r²SCAN predicts that InSbBr₆ in C2 has a density-of-states mass of the electrons of 1.96 mₑ, an electron mass in the lightest direction of 1.01 mₑ, an electron mass in the heaviest direction of 1.82 mₑ, an electrons' distance to the next band at their edge of 0.99 eV, a density-of-states mass of the holes of 3.55 mₑ and a hole mass in the lightest direction of 1.03 mₑ.
r2SCAN+rVV10 predicts that SnPdScLi in F4̄3m has a formation energy of -0.84 eV per atom.
r²SCAN gives Mo₆KS₈ in R3̄ a largest atomic moment of 0.12 μB, a magnetisation of 0.05 T, a size of the spin polarisation at Fermi level of 40 % and a lead of parallel spins over the best other order of 4.6 meV per magnetic atom.
r²SCAN gives Pa2Ni in I4/mcm a net magnetic moment of 0.00 μB per atom.
optB86b-vdW predicts that Pd₃P₂S₈ in P3̄m1 has a density of 3.56 g/cm³ and an energy above competing phases of -27 meV/atom.
r²SCAN gives WVNaO₆ in P1 a volume of 12.0 Å³ per atom.
r2SCAN+rVV10 gives PbGa2SiS6 in P1 (remark: without LO-TO splitting) a highest zone-center phonon frequency of 544 cm⁻¹.
r²SCAN gives Pt₂Li₂H₃ in Cmmm a phonon-limited resistivity at 300 K along the best direction of 2.46 μΩ cm, a ratio of the highest to the lowest resistivity by direction of 3.04, a phonon-limited resistivity at 77 K by Ziman's formula in r2SCAN of 0.47 μΩ cm, a rise of the phonon-limited resistivity with temperature at 300 K in r2SCAN of 0.491 % per K, a Drude lifetime of the electrons at 300 K in r2SCAN of 19.4 fs and a plasma energy in r2SCAN of 7.75 eV.
r²SCAN gives GaCu₂Li in Fm3̄m a root-mean-square Fermi velocity of 11.93 10⁵ m/s.
r²SCAN gives KBaNiGa in Cmcm a volume of 39.6 Å³ per atom.
HSE06 gives CaNbVO6 in Cm a calculated least direct gap of 4.13 eV.
r2SCAN+rVV10 predicts that 3R β-CuSCN in R3m has a formation energy of 0.14 eV per atom.
r2SCAN+D4 gives NbS₂F₂ in P1̄ (temperature: 300) a lattice thermal conductivity in r2SCAN with dispersion forces at 300 K in the best direction of 23.2 W/(m K), a ratio of the lattice thermal conductivity in r2SCAN with dispersion forces at 300 K in the best direction to that in the worst of 12.1, a mean lattice thermal conductivity with one isotope of each element at 300 K by the Boltzmann equation in r2SCAN of 13.40 W/(m K), a mean width of the phonons, as a share of their frequency, in r2SCAN with dispersion forces at 300 K of 1.2 %, a share of the heat-carrying phonons' scattering that is by four-phonon collisions at 300 K by the Boltzmann equation in r2SCAN of 5 % and a free path beyond which half of the heat is carried at 300 K by the Boltzmann equation in r2SCAN of 76.1 nm.
isotropic Eliashberg theory in PBEsol predicts that BeZrB in P6₃/mmc has a superconducting temperature by isotropic Eliashberg theory of 0.8 K.
PBEsol gives gamma-VH₂ in Fm3̄m a lowest optical vibration at Γ of 1206 cm⁻¹, a highest vibration at Γ, without the longitudinal shift of 1384 cm⁻¹ and a frequency of H in step with its own copies of 1287 cm⁻¹.
r2SCAN, for the best-conducting or the mean polarisation gives PdY₅Te₄ in R3̄m (remark: above a zero of ε1 at 2.05 eV that is too damped to count) an energy of the lowest plasmon for the best-conducting or the mean polarisation of 15.48 eV.